First-principles data

| compound | symmetry | system | method | dopant donor level below the CBM (HSE06) [eV] | defect acceptor charge transition level (CTL) relative to E_V from the HSE06 hybrid functional [eV] | HSE06 depth of the defect's deepest level from the nearer band edge [eV] |
|---|---|---|---|---|---|---|
| arsenolite (tetraarsenic hexoxide) | No. 227 | F_{O} | the study of a defect in HSE06 (with r2SCAN+rVV10's lattice and size correction) | 2.31 | 3.12 | 2.31 |
| valentinite (antimony(III) oxide) | - | F_{O} | the study of a defect in HSE06 (with r2SCAN+rVV10's lattice and size correction) | 0.29 | 2.71 | 0.29 |